DFT results

compound, symmetry, system, theory, remark, result
Zr₂Cu₂Zn, P4/mbm, "neutral vacant Zr site, calculated in a cell of 30 atoms", r2SCAN+SOC, -, "near-Fermi-level density of states (DOS, window half-width ≈ 0.4 eV) 0.861 states/eV per atom"
ordered In₀.₈Ga₀.₂N, R3m, "neutral vacant N site (site 3 of 5), calculated in a cell of 30 atoms", DFT-PBEsol, doubtful, net spin magnetic moment per cell 0.198 μB; maximum local spin moment 0.014 μB
Sc₃Ni₂Ga (101), P4/mmm, 12.0-Å-thick slab, DFT-r2SCAN, -, E_vac − E_F 3.65 eV
Fe3Si, Fm-3m, "Cd substituting for Fe (next to 8 Fe), 1 in 24", PBEsol+DMFT, -, largest screened d-shell local moment in the paramagnetic phase 2.378 μB; largest instantaneous d-shell magnetic moment 2.628 μB
Pd₃AuSn, -, "slab cut parallel to the (001) plane, thickness ≈ 9 Å, indices referred to the ordered cell, Ag substituted for the outermost Sn", DFT-PBEsol, -, calculated VBM–CBM gap 0.00 eV
Y₂Hf₂N₃, C2/m, "neutral vacant Y site, 35-atom host supercell, chemical potentials taken from the elemental phases", PET-OMat-S (machine-learned potential), -, formation energy 3.60 eV
AlGeP (112̄0), P3m1, 9.8-Å-thick slab, DFT-HSE06, -, calculated VBM–CBM gap 0.85 eV
Mo₂VS₃Se₃, Cm, "atomically thin sheet, 1-layer slab", rev-vdW-DF2, -, ΔH_f -0.78 eV/atom